1. Na2SrP4O12 [P4/nbm], holes: r²SCAN+SOC maximum PF/τ at 900 K 8.9 ×10¹⁰ W/(m K² s)
2. AsBCa3O3 [P63/mmc], holes in the valence band: HSE06+SOC maximum PF/τ at 900 K 53 ×10¹⁰ W/(m K² s)
3. Cu3K3P2 [R-3m], holes in the valence band: HSE06+SOC maximum PF/τ at room temperature 26 ×10¹⁰ W/(m K² s), maximum PF/τ at 600 K 46 ×10¹⁰ W/(m K² s), maximum PF/τ at 900 K 53 ×10¹⁰ W/(m K² s)
4. Ge2As2Te5 [P-3m1], electrons: r²SCAN+SOC (remark: The undoped crystal's own electrons and holes change the coefficient by 10 μV/K or more up to 10¹⁸ per cm³ at 300 K, up to 10¹⁹ at 600 K and up to 10²⁰ at 900 K, and the second set's often at heavier doping and lower temperature too. Those values, of which some even have their sign reversed, hang on the gap, and on giving electrons and holes the same relaxation time. r2SCAN usually makes a gap too narrow. HSE06 gives these bands a gap of 0.37 eV) maximum PF/τ at room temperature 40 ×10¹⁰ W/(m K² s), maximum PF/τ at 600 K 110 ×10¹⁰ W/(m K² s), maximum PF/τ at 900 K 180 ×10¹⁰ W/(m K² s)
5. 21H-SiC [P3m1], electrons: r²SCAN+SOC (PF/τ)_max (300 K, abs(S) ≥ 100 μV/K) 3.7 ×10¹⁰ W/(m K² s), (PF/τ)_max (600 K, abs(S) ≥ 100 μV/K) 7.3 ×10¹⁰ W/(m K² s), (PF/τ)_max (900 K, abs(S) ≥ 100 μV/K) 31 ×10¹⁰ W/(m K² s)
6. CaF2 [Pnma], electrons: HSE06+SOC maximum PF/τ at room temperature 3.0 ×10¹⁰ W/(m K² s), maximum PF/τ at 600 K 8.6 ×10¹⁰ W/(m K² s), maximum PF/τ at 900 K 18 ×10¹⁰ W/(m K² s)
7. GaAl2(PO4)3 [C2], holes: HSE06+SOC (remark: The holes are so heavy that they may hop rather than move in bands, which the calculation assumes) maximum PF/τ at room temperature 10 ×10¹⁰ W/(m K² s), maximum PF/τ at 600 K 11 ×10¹⁰ W/(m K² s), maximum PF/τ at 900 K 11 ×10¹⁰ W/(m K² s)
8. BaO3Si [C2/c], holes in the valence band: HSE06+SOC (remark: The holes are so heavy that they may hop rather than move in bands, which the calculation assumes) maximum PF/τ at room temperature 3.9 ×10¹⁰ W/(m K² s), maximum PF/τ at 600 K 6.2 ×10¹⁰ W/(m K² s)